Computed values

V_O defect in the interface region of a-HfO2 on a-In3GaZn2O8, 3.4 Å into the amorphous HfO2 from interface 2, at a site bonded to 4 Hf; HISS (remark: one site in one model; shallow levels aren't counted; a lower structure may be missing); stable charge state q for any EF in the a-In3GaZn2O8 gap: 2 e
an isolated pair of neutral B atoms, lowest electronic state found; scalar-relativistic r2SCAN; HOMO level at 1.2 Å separation: -6.31 eV; HOMO level at 1.3 Å separation: -6.33 eV
RuCp2 adsorbed on bare θ-TaN(0001), ending in Ta, coverage 1.12 per nm², intact; r2SCAN+rVV10 (remark: the program warned about an electronic state; partly dissociated, with a bond stretched by over 18%; the surface is metastable, as it has a lower form); net atoms-in-molecules (Bader) charge on the adsorbate: -2.55 e; ΔΦ: -1.66 eV
4H-SiC (P63mc), vacancy of C, on the quasi-cubic site of C, net spin 0 μB at charge +2 and 1 μB at charge +1; HISS (remark: such values missed their lab check); vertical emission energy for radiative electron capture at charge state +2: 1.07 eV; vertical excitation energy from the defect level to the CBM, initial charge state +1: 2.35 eV; Eem for hole capture at q = +1 (vertical, if radiative): 1.33 eV; vertical photoionisation energy for hole release from charge state +2: 2.61 eV
O vacancy in a TiN(001)/monoclinic HfO2(010)/TiN(001) stack, 6.9 Å from the electrode's outer plane at interface 2, in the monoclinic HfO2, at a site bonded to 4 Hf, 9.4×10¹³ per cm²; LAK (remark: one site in one model); defect charge state q at the Fermi level of the electrode: 0.00 e; defect-to-electrode electron transfer (Bader charge analysis): -0.01
gas-phase reaction SiH3(tBu) → SiH2 + isobutane; PBE0-D3(BJ) (remark: the same calculation in ωB97M-V missed its lab check); one-step enthalpic barrier at 298 K: 273.3 kJ mol⁻¹; single-step entropy of the transition state relative to the reactants at 298 K and 1 bar: 13 J/(mol K)
BCl3 adsorbed on TiN(111), with a full layer of O in the places of the next N, and H on one O in three, coverage 1.08 per nm², intact; r2SCAN+rVV10 (remark: not checked against measurements; an idealized termination); E_ads (negative for stable adsorption): -1.33 eV
180° DW on (21-30) in wurtzite-type AlN, an IDB* with a kink every 2½ cells, whose step moves those kinks, at +2% biaxial strain across the polar axis; r2SCAN (remark: not checked against measurements); domain wall formation energy per unit area: 251.8 mJ/m²; energy barrier for domain-wall motion by one step, per unit area: 163.6 mJ/m²; polarisation change across the domain wall: 251.0 μC cm⁻²
gas-phase dissociation PH2Et → PH2 + C2H5; PBE0-D3(BJ)//ωB97X-D3(BJ) (remark: not checked against measurements); bond cleavage energy at 0 K: 2.85 eV
interstitial O2 in amorphous InGaZnO_x (In:Ga:Zn = 1:2:1), at a site beside a void where it rests at charge 0 as a triplet O2 molecule, with O bonded to In at 2.59 Å, and O bonded to In at 2.45 Å; HSE06 (remark: a learned potential made the glass; not checked against measurements, and a related check on crystals missed; one site in one model; includes a lasting rearrangement of the glass); U_eff: 0.91 eV
gas-phase dissociative ionization e⁻ + SnCl4(NMe3) → SnCl3(NMe3)⁺ + Cl + 2 e⁻; ωB97M-V//ωB97X-D3(BJ) (remark: not checked against measurements); reaction threshold energy from thermochemistry at 0 K: 9.87 eV
complexation of aqueous As(OH)3 by C4H6O6 to form As(C4H4O6)(OH) plus 2 H2O, ligand, in any protonation state: L-tartrate; ωB97M-V/SMD//B3LYP-D4 with no outer waters (remark: not checked against measurements, and ωB97M-V/SMD's mean absolute error on binding constants is 8.1 log units); log_10 K (25 °C): 1.5; standard Gibbs free energy of reaction at 25 °C: -8.3 kJ mol⁻¹
amorphous ternary oxide containing gallium and zinc in a mole ratio of 1 to 5, Zn atom (bonded to 4 O at 1.91 to 2.06 Å) (the higher in coupling of 2 such), defect-free, quenched sample 2; HSE06 on r2SCAN geometries (remark: such values missed their lab check; a learned potential made the glass); ⁶⁷Zn C_Q: 23.9 MHz
amorphous In-Ga-Zn-O (In:Ga:Zn = 10:1:1), In atom (bonded to 5 O; 3.27 Å from the defect) at interstitial H (charge -1; as H on metal; nearest metals In at 1.8 Å, In at 2.0 Å, Ga at 3.2 Å, In at 3.3 Å and Zn at 3.5 Å); r2SCAN (remark: such values missed their lab check, which had only other elements; a learned potential made the glass; usually not the lowest form at this charge); quadrupole coupling constant C_Q of ¹¹⁵In: 189 MHz; electric-field-gradient (EFG) asymmetry η: 0.70
monoclinic P21/c Hf0.5Zr0.5O2 with 3.12% cation-site Mg doping and 1.56% of O sites vacant for charge compensation, clamped to the polar phase's (001) plane at +2% biaxial strain, in its own lowest orientation, one quasi-random Zr16Hf15MgO63 cell; r2SCAN+rVV10; density ρ: 7.714 g/cm3; effective infrared-active mode frequency: 347 cm-1
oxidation in water of the germanium–hydrogen bond of Ge(GeH3)2(OH)-H, a cluster representing germanium, by H2O2, 3 further explicit waters, etchant at 1 mol/L, one-step oxidation; PBE0-D3(BJ)/SMD//B3LYP-D4 (remark: this method missed its lab check; B3LYP-D4 and ωB97M-V disagree, so the saddle may be misplaced; ωB97M-V's barriers for Ge and SiGe are far above those from measured etch rates); Gibbs free energy barrier at 25 °C (largest rise from the reactants or any preceding minimum): 119.5 kJ mol⁻¹; log₁₀(k_TST/s⁻¹) per bond (25 °C, [etchant] = 1 M): -8.1
H atom loss from gas-phase MoH2⁻ to give MoH⁻; ωB97M-V//ωB97X-D3(BJ) (remark: not checked against measurements; a ground state's spin is unsure); reaction energy for dissociation at 0 K: 2.93 eV
helium–iodine neutral-atom pair in isolation, lowest electronic state found, classical scattering by the repulsive part of the potential, by centre-of-mass energy; scalar-relativistic LDA (remark: not checked against measurements); momentum transfer cross-section σmt at a collision energy of 100 eV: 1.89 Å²; momentum transfer cross-section σmt at a collision energy of 300 eV: 0.950 Å²; momentum transfer cross-section σmt at a collision energy of 1000 eV: 0.377 Å²; momentum transfer cross-section σmt at a collision energy of 3000 eV: 0.140 Å²
clean Si(001)-(2×1) surface, reaction Si3H8(g) → SiH(SiH3)2* + H* (dissociative adsorption) at neighbouring atoms of two dimers in one row (bare Si and bare Si), 2.36 nm² cell; r2SCAN+rVV10; transition-state interatomic distance of the Si–Si bond made in the reaction: 2.96 Å; d(H–Si) at the TS (bond formed): 1.71 Å; R(Si-H) in the transition-state geometry, bond broken: 1.72 Å; lower-bound estimate of the transition structure's imaginary frequency: 91 cm-1
CH3C(O)2CHC(C)O* fragmentation step giving CH3C(CH)(O)O* + CCO* on an Ru(10-11) slab; rev-vdW-DF2 (remark: this method missed its lab check); activation energy from the adsorbed reactant: 1.18 eV
Si(001)-(2×1)-H surface with SB steps (unrebonded), reaction H* + H* → H2(g) (recombinative desorption) at two neighbouring atoms of a step's edge (Si-H and Ge-H), 4.73 nm² cell; transition-state theory on rev-vdW-DF2//r2SCAN+rVV10 (remark: r2SCAN+rVV10 missed its lab check on barriers; a spin crossing wasn't calculated; a state with two lone dangling bonds may have a lower, spin-polarized form); common logarithm of the reaction rate constant over the barrier (s⁻¹) at T = 400 °C: 0.1; common logarithm of the reaction rate constant over the barrier (s⁻¹) at T = 600 °C: 3.4; common logarithm of the reaction rate constant over the barrier (s⁻¹) at T = 800 °C: 5.4; common logarithm of the reaction rate constant over the barrier (s⁻¹) at T = 1000 °C: 6.9
reaction cyclo[CCCHCHCH]* → CCHCHCHC* on Si-terminated ZrSi2(021) (axes c < a < b); RPBE//rev-vdW-DF2 (remark: the saddle has no imaginary mode on a rigid slab); activation energy from the adsorbed reactant: 1.13 eV
gas-phase reaction Ga(OiPr) → Ga + OiPr; a collision-limit estimate on ωB97M(2)//PBE0-D3(BJ) (remark: not checked against measurements); upper limit of log10 k∞ (k∞ in s⁻¹) at 200 °C: -29.0; upper limit of log10 k∞ (k∞ in s⁻¹) at 300 °C: -21.1; upper limit of log10 k∞ (k∞ in s⁻¹) at 400 °C: -15.5
low-density a-InGaZnO4 model with ρ = 5.24 g·cm⁻³, O atom (bonded to 1 In, 1 Ga and 1 Zn; 2.85 Å from the defect) at interstitial H (charge +1; as a hydroxyl; nearest metals Zn at 2.6 Å, In at 2.6 Å, In at 2.7 Å, Zn at 2.9 Å and Zn at 3.1 Å); r2SCAN (remark: such values missed their lab check; a learned potential made the glass); ¹⁷O NMR quadrupolar coupling parameter C_Q: 5.03 MHz; electric-field-gradient (EFG) asymmetry η: 0.31
Mo(110) (clean surface), MoO2Br2 adsorbed on a full inhibitor layer of bis(dimethylamino)dimethylsilane (bound by SiMe2(NMe2)2 → SiC6H17N2* + ½ H2; 2.0 per nm²), 1.54 nm² cell; r2SCAN+rVV10 (remark: it binds more strongly between the inhibitors; the adsorbed precursor is ionized, so this holds only at about one per cell); d_min(Mo_molecule–H_inhibitor): 2.86 Å; z-position of the precursor Mo relative to the top heavy atom of the undisturbed layer: 0.4 Å; net Bader charge on the adsorbed molecule: -0.85 e
neon–zirconium neutral-atom pair in isolation, lowest electronic state found, positive if the Zr end is positive; scalar-relativistic r2SCAN; dipole moment at a separation of 0.2 Å: 2.24 D; dipole moment at a separation of 0.25 Å: 2.57 D; dipole moment at a separation of 0.3 Å: 3.02 D; dipole moment at a separation of 0.35 Å: 3.37 D; dipole moment at a separation of 0.4 Å: 3.55 D; dipole moment at a separation of 0.45 Å: 3.52 D
SiH2Cl2 on Si-terminated C54-TiSi2(111); rev-vdW-DF2 (remark: some starts fell apart, so it may be short-lived); change in zero-point vibrational energy (ZPVE) upon adsorption: -0.05 eV; net QTAIM charge on the adsorbate: -0.55 e; work function change upon adsorption at one adsorbate per 1.36 nm²: 0.52 eV; top harmonic vibrational frequency of the adsorbed species: 2076 cm-1
TiBe12 (I4/mmm), r2SCAN structure; HSE06 + Boltzmann transport with a constant mean free path (remark: the same calculation in r2SCAN missed its lab check; so anisotropic that a polycrystal's value can lie far from the mean); ordinary Hall coefficient R0 at 295 K in a weak field parallel to a (negative for electron-like carriers): 1.54 ×10⁻¹⁰ m³/C; ordinary weak-field Hall coefficient at 295 K with the field along the c axis (negative for electron-like carriers): 6.13 ×10⁻¹⁰ m³/C; ordinary Hall effect (OHE) coefficient averaged over orientations at 295 K (weak field, negative for electrons): 3.07 ×10⁻¹⁰ m³/C
gas-phase reaction Mo(NtBu)2(NMe2)2 + H2O → Mo(NtBu)2(NMe2)(OH) + HNMe2; r2SCAN-D4//PBE0-D3(BJ) (remark: not checked against measurements; the barrier from the reactants' complex may be much higher); one-step activation enthalpy at 298 K relative to the separated reactants: 3.0 kJ mol⁻¹
[MoO2F3(OH)]²⁻ + HF ⇌ [MoO2F4]²⁻ + H2O in water; ωB97M-V/SMD//B3LYP-D4 with 12 explicit outer waters (remark: not checked against measurements, and ωB97M-V/SMD's mean absolute error on binding constants is 1.8 log units); log_10 K (25 °C): 3.9; standard Gibbs free energy of reaction at 25 °C: -22.2 kJ mol⁻¹
amorphous In-Ga-Zn-O (In:Ga:Zn = 3:1:1), O vacancy holding one H (charge 0; as H on metal; the missing O was bonded to 4 In; nearest metals In at 2.1 Å, In at 2.1 Å, In at 2.6 Å, In at 2.6 Å and In at 2.9 Å); HSE06 (remark: not checked against measurements; a learned potential made the glass; it may ionize in a larger cell); relative energy referenced to the average of the two adjacent charge states (if positive, not stable at any Fermi level): 0.88 eV
amorphous In-Ga-Zn-O (In:Ga:Zn = 1:3:6), Ga atom (bonded to 4 O; 3.76 Å from the defect) at an O vacancy holding one H (charge -1; as H on metal; the missing O was bonded to 2 Ga and 1 Zn; nearest metals Ga at 1.8 Å, Zn at 2.0 Å, Ga at 2.4 Å, Zn at 2.5 Å and Zn at 3.1 Å); r2SCAN (remark: such values missed their lab check; a learned potential made the glass; it may ionize in a larger cell; metals trap two of the electrons, and in HSE06 such forms are almost never as stable as charge +1); NQCC C_Q for Ga-71: -29.8 MHz; electric-field-gradient (EFG) asymmetry η: 0.39